{"compound": "monoclinic SrNF", "space_group": "C2/m, #12", "method": "r²SCAN", "ΔEf [eV/atom]": -2.38}
{"compound": "tetragonal PtNbNBr4", "space_group": "P4, #75", "method": "r2SCAN+rVV10", "V/N [Å3/atom]": 26.9}
{"compound": "tetragonal CaIn2Te4", "space_group": "I422, #97", "method": "r2SCAN+rVV10", "net spin moment [μ_B/atom]": 0.00}
{"compound": "rhombohedral ordered K0.5Na0.5IO3", "space_group": "R3, #146", "method": "r²SCAN", "electronic part of the relative permittivity at the r²SCAN level": 3.19}
{"compound": "cubic Na3AgBr4", "space_group": "Pm-3m, #221", "method": "HSE06", "theoretical direct gap Eg^dir [eV]": 4.08}
{"compound": "cubic NaBaCoH6", "space_group": "F-43m, #216", "method": "r²SCAN", "maximum thickness-mode coupling k_t² for longitudinal bulk acoustic waves [%]": 7.0, "maximum longitudinal piezoelectric coefficient d33 [pC/N]": 21.6, "maximum longitudinal piezoelectric stress coefficient [C m⁻²]": 0.58, "maximum e31,f [C m⁻²]": 0.70, "maximum longitudinal piezoelectric voltage coefficient [mV m/N]": 214.0, "max. harvester FoM e31,f²/ε [GPa]": 5.4}
{"compound": "tetragonal ordered HfGe0.5Si0.5Te", "space_group": "P-4m2, #115", "method": "r2SCAN+rVV10, from the Fermi surface", "mean plasma energy ħω_p [eV]": 3.59}
{"compound": "hexagonal Li4CuBeSi2", "space_group": "P-6m2, #187", "method": "r²SCAN", "logarithmic average phonon frequency ω_log in r2SCAN [meV]": 22.0, "electron–phonon coupling constant times mean square phonon energy in r2SCAN [meV²]": 357}
{"compound": "YHTe", "space_group": "P-6m2", "system": "temperature: 300, bands: hse06, carriers: holes, doping: 19", "method": "r2SCAN's bands fitted to HSE06's (with spin-orbit coupling)", "HSE06 band gap of the underlying bands, including spin–orbit coupling [eV]": 2.11}
{"compound": "hexagonal RbNbO2", "space_group": "P6_3/mmc, #194", "method": "HSE06", "ΔEf [eV/atom]": -2.01}
{"compound": "KClO3", "space_group": "Pnma", "method": "the Bethe-Salpeter equation (on r2SCAN's bands)", "total oscillator strength of the first bright excitonic transition [per nm³]": 0.74, "ΔEST [meV]": 1056.1, "polarization-maximized oscillator strength of the lowest bright excitonic transition [per nm³]": 2.2, "BSE binding energy of the lowest singlet exciton [eV]": 3.340, "energy offset ΔE of the lowest optically bright exciton from the lowest singlet state [meV]": 497, "energy difference ΔE between the first non-dark singlet state and the lowest singlet state [meV]": 0.000}
{"compound": "monoclinic scandium orthotantalate", "space_group": "C2/m, #12", "method": "r²SCAN", "V/N [Å3/atom]": 13.7}
{"compound": "Cs2NaBAs2", "space_group": "Immm", "method": "r2SCAN+rVV10", "lowest optical phonon frequency ω_opt(Γ) [cm-1]": 36, "highest zone-centre phonon wavenumber with the longitudinal-optical (LO) correction [cm-1]": 1009}
{"compound": "macedonite (lead(II) titanate)", "system": "temperature: 300, bands: hse06, carriers: holes, doping: 19", "method": "AMSET (r2SCAN's bands fitted to HSE06's, with spin-orbit coupling)", "S (AMSET, p = 10¹⁹ cm⁻³, T = 300 K) [μV K⁻¹]": 237, "(S²σ)_max for hole doping (AMSET, T = 300 K) [μW/(cm K²)]": 12.2, "peak p-type ZT at 300 K with an assumed lattice thermal conductivity": 0.27}
{"compound": "orthorhombic CsHgScS3", "space_group": "Cmcm, #63", "method": "HSE06", "theoretical direct gap Eg^dir [eV]": 2.98}
{"compound": "orthorhombic Zr3CON", "space_group": "Imm2, #44", "method": "PBEsol", "resistivity ρ at 300 K [μΩ cm]": 15.9}